First-principles data

Q: What does N12 give for monoclinic SnZnSbP in Cc?
A: The highest zone-centre vibration of the computed cell is 329.5 cm⁻¹ and the energy of mixing from ZnSnP2 and ZnSnSb2 in the I-42d structure is 28.92 meV/atom.